DFT results

| formula | symmetry | case | measured | method | remark | result |
|---|---|---|---|---|---|---|
| Nd2Ir | Pnma | - | - | r2SCAN | - | formation energy from the elements -0.64 eV atom⁻¹ |
| pyrite-type ZnSe$_2$ | No. 205 | (2 0 1) slab | - | r²SCAN+rVV10 | - | specific surface energy 0.54 J/m² |
| mercury beryllium telluride HgBeTe2 | No. 122 | - | - | an optimally tuned hybrid with spin-orbit coupling | - | calculated band gap E$_g$ 1.81 eV |
| ordered Bi$_2$Te$_{0.5}$S$_{2.5}$ | No. 8 | - | - | r²SCAN+rVV10 | - | formation energy from the elements -0.40 eV atom⁻¹ |
| MgAl10O16 | R3m | - | - | a fit to the RPA's screening (on r²SCAN's bands) | - | screening parameter 1.46 Å⁻¹ |
| La3YO6 | Ia-3 | neutral O vacancy, O-rich | - | HSE06 | - | ΔE$_f$ 6.40 eV |
| Ba$_6$Si$_2$O | No. 14 | O self-interstitial | - | the study of a defect (r²SCAN, against HSE06's band edges) | - | ΔE$_f$ of the defect at midgap under optimal growth conditions for its formation -0.29 eV; midgap interstitial formation energy E$_{form}$ relative to the elemental phase -5.95 eV |
| KSnO$_2$ | No. 2 | neutral Sn-site vacancy | - | r2SCAN | - | net magnetic moment of the vacancy supercell relative to the pristine supercell 0.00 Bohr magnetons |
| Fe$_{11}$O$_{12}$ | No. 2 | - | - | HSE06 | - | crystallographic density D$_x$ 5.73 g/cm^3; energy above the convex hull of competing phases 28 meV/atom |
| Cu$_3$Ag$_2$ | No. 129 | (0 0 1) slab | - | r2SCAN | - | E$_{ads}$(H) from r2SCAN 0.207 eV; DFT-r2SCAN CO adsorption energy -0.29 eV; E$_{ads}$(H) − E$_{ads}$(CO) (r²SCAN) 0.50 eV |
| yttrium gold telluride Y5AuTe4 | No. 87 | (001) slab | - | RPBE | on (001), C next to Y, H to Au and Y | activation barrier E$_a$ for dissociating gaseous CH$_4$ on the surface, calculated with the RPBE functional 1.213 eV; DFT-RPBE transition state energy for dissociative chemisorption of CH$_4$ 1.21 eV; final-state energy E$_{FS}$ for CH$_4$ dissociation (adjacent fragments, RPBE) 0.32 eV |
| Mg$_2$TaN$_3$ | No. 12 | neutral N-site vacancy | - | r2SCAN | - | net magnetic moment of the vacancy supercell relative to the pristine supercell 0.00 Bohr magnetons |
| Nb2Ru3Ge2 | R3m | (11-20) surface | - | the study of adsorption in HSE06 (starting from r²SCAN's structures) | - | CO adsorption energy (HSE06) -2.517 eV |
| Heusler Co$_2$VAl | - | (1 1 0) slab | - | PET-MAD | - | adsorption energy of intact NH$_3$ from a machine-learned potential, with geometries optimized by the same potential -0.82 eV |
| NaSbP$_2$S$_6$ | No. 4 | - | - | r²SCAN+rVV10 | - | average volume per atom 22.7 Å³/atom |
| Ag4Ta7(AsF6)F42 | P1 | - | - | HSE06 | - | calculated band gap E$_g$ 3.10 eV |
| Hf$_3$O$_3$N$_2$ | No. 63 | Hf-site vanadium | - | r²SCAN, against HSE06's band edges | - | donor ionization energy ΔE$_D$ from the conduction band edge 2.85 eV; acceptor level above the VBM 2.42 eV |
| Zr4V4Ni3Ru | Pm | - | - | r2SCAN | the magnetic order is undecided | site magnetic moment (max.) 0.99 Bohr magnetons; volume magnetization μ$_{0M}$ 0.16 T; spin polarization ratio at the Fermi energy (absolute value) 8 % |
| Mg2ZnS3 | Cmc21 | - | - | r²SCAN+U, scaled to measurement | - | Mn²⁺ emission energy (r2SCAN+U) 2.31 eV |
| BN | No. 194 | - | formation enthalpy -253.9 kJ/mol (hexagonal, 298 K) | r²SCAN+rVV10 | - | formation energy from the elements -1.40 eV atom⁻¹ |
| Sr$_{16}$Ni$_{15}$MnO$_{48}$ | No. 8 | - | - | r²SCAN+U | - | formation energy from the elements -1.91 eV atom⁻¹ |
| Sr$_7$Cu$_8$MgO$_{16}$ | No. 12 | - | - | HSEsol | - | crystallographic density D$_x$ 5.86 g/cm^3; energy above the convex hull of competing phases 69 meV/atom |
| MgZr3N4 | I4/mmm | - | - | r²SCAN+rVV10 | - | B$_0$ 244 GPa |
| Ca$_3$Sn$_2$O$_7$ | No. 36 | - | - | r²SCAN+rVV10 | - | formation energy from the elements -2.68 eV atom⁻¹ |